crystal  case  theory  remark  result
amorphous SiO2 with 4.1 OH per nm²  HfCl4 adsorbed on a full inhibitor layer of octylphosphonic acid (bound by OctPO3H2 + OH* → PC8H18O3* + H2O; 4.1 per nm²), less one molecule per cell,, 1.45 nm² cell  rev-vdW-DF2//r2SCAN+rVV10  not checked against measurements; it binds more strongly between the inhibitors; one patch of a glass that a learned potential made; the reference layer relaxed to a lower form; the slab has a lower form  molecular adsorption energy (negative if bound) -0.56 eV
Cu2O(100) with 5.6 bridging OH per nm² (a model of copper's native oxide), carrying the product of O-H* + Ru(EtCp)(dmpd) → O-Ru(EtCp)* + Hdmpd  reaction Ru(EtCp)* + H2 → RuH(EtCp)* + H* (with that H on an atom that held the fragment), 1.43 nm² cell, gas at 10 Pa  transition-state theory on HSE06-D3(BJ)//r2SCAN+rVV10  not checked against measurements; its electronic state is in doubt; the precursor's own reaction is doubtful  Arrhenius activation energy Ea with the adsorbed state as initial state, T = 250 °C 0.83 eV; log10 of the forward rate constant from the adsorbed state (s⁻¹) at 250 °C 2.9; log10 of the site-normalised forward rate (s⁻¹) at 250 °C, reverse step neglected -4.7
clean W(110)  reaction [C6H5O3P]H* + MoCl5 → [C6H5O3P]MoCl4* + HCl at a full inhibitor layer of phenylphosphonic acid (bound by PhPO3H2 → PC6H6O3* + ½ H2; 2.0 per nm²), 1.48 nm² cell  r2SCAN+rVV10  not checked against measurements; the adsorbed precursor is ionized, so this holds only at about one per cell  activation barrier relative to the adsorbed state 0.65 eV
bare cubic TaN(100), distorted  reaction [C2H3O2]* + HfCl4 → Cl* + [C2H3O2]HfCl3* at a full inhibitor layer of acetic acid (bound by AcOH → C2H3O2* + ½ H2; 5.2 per nm²), 1.54 nm² cell  rev-vdW-DF2//r2SCAN+rVV10  not checked against measurements; the ideal slab's distortion is peculiar to this cell  ETS − E(separated reactants) 0.68 eV
wurtzite CoO(0001) with 5.7 bridging OH per nm² (a model of native cobalt oxide)  reaction [C4H9S]* + MoCl5 → Cl* + [C4H9S]MoCl4 at a full inhibitor layer of butanethiol (bound by BuSH + OH* → C4H9S* + H2O; 5.7 per nm²), 1.40 nm² cell, gas at 10 Pa  transition-state theory on r2SCAN+rVV10  not checked against measurements; from a constrained structure, not a true saddle; its electronic state is in doubt; the top may be a constrained point on the way into the layer; with estimated vibrations  log10 of the forward rate constant from the adsorbed state (s⁻¹) at 400 °C -4.6; base-10 logarithm of the reactive sticking coefficient, 400 °C -16.6
amorphous HfO2 with 6.7 OH per nm²  reaction [C6H6N]* + Hf(OiPr)4 → OiPr* + [C6H6N]Hf(OiPr)3 (Hf(OiPr)4 = tetraisopropoxohafnium) at a full inhibitor layer of aniline (bound by aniline + OH* → C6H6N* + H2O; 4.2 per nm²), less one molecule per cell,, 1.19 nm² cell  ωB97M-V//r2SCAN+rVV10  not checked against measurements; one patch of a glass that a learned potential made; the separated products may be too high  ΔE, separated reactants → separated products 0.21 eV
clean TiN(100)  bis(ethylcyclopentadienyl)ruthenium adsorbed on a full inhibitor layer of p-toluidine (bound by toluidine → C7H8N* + ½ H2; 5.6 per nm²), less one molecule per cell,, 1.78 nm² cell  optB88-vdW//r2SCAN+rVV10  not checked against measurements  molecular adsorption energy (negative if bound) -0.95 eV
amorphous MoO3 with 4.1 OH/nm² (model of the native oxide on Mo)  HfCl4 adsorbed on a full inhibitor layer of ethanol (bound by EtOH + OH* → C2H5O* + H2O; 3.4 per nm²), 1.46 nm² cell, gas at 10 Pa  transition-state theory on rev-vdW-DF2//r2SCAN+rVV10  not checked against measurements; one patch of a glass that a learned potential made; with estimated vibrations  log10 of the equilibrium fractional coverage of the molecular (non-dissociated) precursor state at 250 °C, ignoring its reactions -0.3
2×1-reconstructed Ge(100) with both atoms of each dimer terminated by one H apiece  HfCl4 adsorbed, 1.28 nm² cell  transition-state theory on r2SCAN+rVV10  not checked against measurements  Arrhenius Ea for molecular desorption at 250 °C 0.45 eV; log10 A (s⁻¹), molecular desorption, 250 °C 16.3; base-10 logarithm of the rate constant for desorption of the intact molecule in s⁻¹ at 150 °C 10.9; base-10 logarithm of the rate constant for desorption of the intact molecule in s⁻¹ at 250 °C 11.9; base-10 logarithm of the rate constant for desorption of the intact molecule in s⁻¹ at 350 °C 12.6; base-10 logarithm of the rate constant for desorption of the intact molecule in s⁻¹ at 450 °C 13.1
model Ru native oxide: disordered RuO2 overlayer on Ru(0001), 3.8 OH per nm²  reaction Ru(chd)(CO)3 → Ru(chd)(CO)2* + CO (Ru(chd)(CO)3 = tricarbonyl(1,3-cyclohexadiene)ruthenium), 1.57 nm² cell, gas at 10 Pa  transition-state theory on rev-vdW-DF2//r2SCAN+rVV10  this method missed its lab check on sticking probabilities; a lower, reacted state exists; a structure isn't fully relaxed; its electronic state is in doubt; one patch of a glass that a learned potential made; other bonds change too; with estimated vibrations  Arrhenius activation energy Ea with the adsorbed state as initial state, T = 250 °C 0.86 eV; log10 of the forward rate constant from the adsorbed state (s⁻¹) at 250 °C 3.7; log10 kr (reverse reaction, kr in s⁻¹) at 250 °C 11.4; base-10 logarithm of the reactive sticking coefficient, 250 °C -7.6
clean Ru(0001)  reaction HfCp(NMe2)3 → C11H22HfN3* + H* (by C-H scission; HfCp(NMe2)3 = (cyclopentadienyl)tris(dimethylamido)hafnium) at a full inhibitor layer of (dimethylamino)trimethylsilane (bound by SiMe3(NMe2) → SiC5H14N* + ½ H2; 1.9 per nm²), 1.57 nm² cell, gas at 10 Pa  transition-state theory on optB88-vdW//r2SCAN+rVV10  not checked against measurements; an unconfirmed saddle; the inhibitors move aside, over an unknown barrier; with estimated vibrations  Arrhenius activation energy Ea with the adsorbed state as initial state, T = 250 °C 1.02 eV; log10 of the forward rate constant from the adsorbed state (s⁻¹) at 250 °C -1.4
amorphous Si3N4 with 4.3 NH2 and 4.3 NH per nm²  tricarbonyl(trimethylenemethane)ruthenium adsorbed on a full inhibitor layer of phenol (bound by phenol → C6H5O* + H*; 1.7 per nm²), 1.16 nm² cell, gas at 10 Pa  transition-state theory on HSE06-D3(BJ)//r2SCAN+rVV10  not checked against measurements; one patch of a glass that a learned potential made; the slab has a lower form; with estimated vibrations  log10 of the equilibrium fractional coverage of the molecular (non-dissociated) precursor state at 250 °C, ignoring its reactions -6.4
2×1-reconstructed Si(100) with both atoms of each dimer terminated by one H apiece  bis(acetylacetonato)dioxomolybdenum adsorbed, 2.36 nm² cell, gas at 10 Pa  transition-state theory on rev-vdW-DF2//r2SCAN+rVV10  not checked against measurements  log10 of the equilibrium fractional coverage of the molecular (non-dissociated) precursor state at 250 °C, ignoring its reactions -7.4
clean Mo(110)  reaction [C6H13S]* + MoCl5 → Cl* + [C6H13S]MoCl4* at a full inhibitor layer of hexanethiol (bound by HexSH → C6H13S* + ½ H2; 5.9 per nm²), 1.54 nm² cell, gas at 10 Pa  transition-state theory on optB88-vdW//r2SCAN+rVV10  not checked against measurements; each molecule is taken to wait as the bound ion; from a constrained structure, not a true saddle; the top may be a constrained point on the way into the layer; with estimated vibrations  log10 kr (reverse reaction, kr in s⁻¹) at 400 °C -2.4
Si0.5Ge0.5(100) with OH on each dimer's Si and H on its Ge, on alternate sides of the row  reaction O-H* + MoOCl4 → O-MoOCl3* + HCl, 1.22 nm² cell  r2SCAN+rVV10  not checked against measurements; one random arrangement of the alloy  reaction energy with the products still adsorbed, referenced to the separated reactants -1.05 eV; ΔE, separated reactants → separated products -0.86 eV; desorption energy of the gaseous by-product 0.20 eV
clean Cu(111)  reaction C8H17S* + H2 → OctSH + H* at a full inhibitor layer of 1-octanethiol (bound by OctSH → C8H17S* + ½ H2; 6.1 per nm²), 1.48 nm² cell, gas at 10 Pa  transition-state theory on optB88-vdW//r2SCAN+rVV10  r2SCAN+rVV10 missed its lab check on layers' densities and losses  Arrhenius desorption energy E_des of the gaseous product, T = 250 °C 1.73 eV; log10[k_des(product) (s⁻¹)] at 250 °C 3.7